DFT results

C8H6O4S2W (P-1, no. 2), at 2 GPa
functional: r2SCAN+D3(BJ)
remark: doubtful: the cell isn't fully relaxed
calculated band gap: 1.7 eV

WMo2S6, atomically thin sheet, +1.5% biaxial strain in its plane
functional: GW (G₀W₀@r2SCAN)
calculated band gap: 2.3 eV

HfCuIr2Co2Al2 (P-4m2, no. 115), -3% biaxial strain in the (001) plane
functional: DFT (PBEsol)
calculated band gap: 0.0 eV

chalcostibite copper antimony disulfide, at 3 GPa
functional: GLLB-SC
calculated band gap: 1.9 eV
experiment: CuSbS2 (Pnma): band gap 1.5 eV (direct, p-type)

NaLiSn4Cl10 (I422, no. 97), at 6 GPa
functional: HSE06@PBE
calculated band gap: 3.5 eV

Hf2VW3 (P4/mmm)
functional: DFT (PBEsol)
calculated band gap: 0.0 eV

Hf3ZrCu4 (P4/mmm, no. 123)
functional: DFT (PBEsol)
calculated band gap: 0.0 eV

Rb2PbCd2Se4 (C2/m, no. 12), at 2 GPa
functional: hybrid DFT (HSE06)
calculated band gap: 2.0 eV